First-principles data

Crystal	Space group	Theory	Volume [Å³/atom]
RbTaO2(OH)2	Pmn21	r²SCAN	12
SrMn2Bi2	P-3m1	r²SCAN	30